Computed values

Q: What does PBEsol+D4 give for rhombohedral cesium dibromoiodide (CsIBr2) in R-3m, No. 166?
A: The static permittivity is 8.4.

Q: What does vdW-DF-C09 give for monoclinic PbCO2Cl in C2/m, No. 12 (ε_biax = +1% in the (010) plane)?
A: The volume is 16.3 Å³/atom.

Q: What does DFT (PBEsol) give for Sr2FeO2F2 in I4/mmm (-3.6% uniaxial strain along [110])?
A: The density of states within about 0.2 eV of the Fermi level is 0.329 states/eV per atom, the spin polarisation near the Fermi level is -60.32 % and the largest spin moment on one atom is 2.378 μB.

Q: What does PET-OMat-S (machine-learned potential) give for tetragonal CdAu2I4 in P-42m, No. 111?
A: The energy of formation is -0.35 eV/atom.

Q: What does DFT (PBEsol) give for orthorhombic InScSrO4 in Cmc21, No. 36?
A: The bulk modulus is 147 GPa.

Q: What does PET-OMat-S (machine-learned potential) give for cubic Pd2ScY in Fm-3m, No. 225?
A: The lowest optical phonon at the zone centre (negative if imaginary) is 63.92 cm⁻¹.

Q: What does hybrid DFT (HSE06) give for orthorhombic gallium oxide (Ga2O3) in Pbcn, No. 60?
A: The computed band gap is 4.32 eV.
As measured, Ga2O3 (β, C2/m) has a band gap of 4.6 eV.

Q: What does DFT (PBEsol) give for V3NbRu2 in P4/mmm?
A: The bulk modulus is 241 GPa.

Q: What does DFT (PBEsol) give for tetragonal CdNaP in P4/nmm, No. 129?
A: The volume is 21.7 Å³/atom.

Task: estimate the rVV10 result for rhombohedral NiIrSr2 in R3m, No. 160 (remark: without LO-TO splitting).
Answer: top optical phonon 197 cm-1

Q: What does DFT (r2SCAN) give for cubic perovskite MoBaO3 in Pm-3m, No. 221 (-3% axial strain along [111] at fixed cross-section) (remark: without LO-TO splitting)?
A: The top optical phonon is 583 cm-1.

Task: estimate the DFT (r2SCAN) result for Cu2HgCl2Br2 in C2.
Answer: energy of formation -0.59 eV/atom